TaTi2Ni6Al3 [Immm] by optB86b-vdW → density of states within about 0.4 eV of the Fermi energy 0.746 states/eV per atom
InCu3 [No. 187] by DFT-PBEsol → volume per atom 14 Å³/atom
SrCO3 [No. 12] by DFT-HSE06 → ρ_calc 3.584 g/cm^3, avg. NN distance rNN 1.527 angstrom, lattice parameter along the a axis 6.986 angstrom, b-axis lattice constant 5.141 angstrom, lattice constant c 8.292 angstrom, cell angle beta (conventional cell) 113.3 °; vs measured: SrCO3 (strontianite, Pnma): density = 3.7 g/cm³ (298 K)
Y6AlGaCN [No. 216] by r²SCAN+rVV10 → formation energy from the elements -0.9 eV atom⁻¹
Pd2Sn2SeS5 [Cm] by r²SCAN+rVV10 → effective mass of electrons 0.38 m_0
Cs2P2SO5 [No. 44], +2% isotropic strain within the (001) plane by DFT-r2SCAN → volume per atom 24 Å³/atom
BaBO3 [No. 1] by DFT-HSE06 → computed band gap 5.4 eV
Hf4Cr [No. 87], fixed Hf4W cell by MACE-MPA-0 (machine-learned potential) (remark: without LO-TO splitting) → highest phonon wavenumber at q = 0 (without LO–TO splitting) 147 cm^-1
TiSiP2 [Pm] by DFT-HSE06 → lowest zone-center optical phonon frequency (negative if imaginary) 90.85 cm^-1
LuIr2Al3 [No. 191] by DFT-PBEsol → in-plane ρ0 × λ (⊥ c) 15.03 10⁻¹⁶ Ω m², c-axis resistivity scaling figure of merit (ρ0λ) 8.191 10⁻¹⁶ Ω m², ν (Hill average) 0.277, vL (polycrystal) 5.004 km/s, transverse wave speed cT in a polycrystalline solid 2.781 km/s, Debye characteristic temperature from elastic data 362.2 K
Hf2Pt3Al [No. 166] by MACE-MPA-0 (machine-learned potential) → bulk modulus 184 GPa
Ta3Rh5 [No. 65] by MACE-MPA-0 (machine-learned potential) → formation energy from the elements -0.6 eV atom⁻¹
Si3C2 [No. 8], (001)-plane biaxial strain: +1.6%, cell clamped out of plane by MEAM (force field) (remark: doubtful: it relaxed to a cell whose proportions differ from the given one's by over 8%) → lowest zone-center optical phonon frequency (negative if imaginary) -329.0 cm^-1
ScAgSn [P63mc] by DFT-r2SCAN (remark: doubtful) → intraband plasma frequency ωp (E ∥ c) 1.261 eV
Mg2ScZn [F-43m] by DFT-r2SCAN → lattice parameter along the a axis 6.792 angstrom, ρ_calc 3.370 g/cm^3, avg. NN distance rNN 2.941 angstrom
double perovskite MgLa2GeO6 by PET-OMAD-S (machine-learned potential) → volume per atom 12 Å³/atom